Computed values

Calculations on an O atom (bonded to 1 In and 2 Ga; 2.66 Å from the defect) at interstitial H (charge -1; as H on metal; nearest metals Ga at 1.6 Å, In at 2.0 Å, Ga at 2.9 Å, Ga at 3.1 Å and Ga at 3.1 Å) in low-density a-InGaZnO₄ model with ρ = 5.24 g·cm⁻³ with LAK on r²SCAN geometries (remark: such values missed their lab check; a learned potential made the glass; usually not the lowest form at this charge) yield a quadrupole coupling C_Q of ¹⁷O of 4.89 MHz.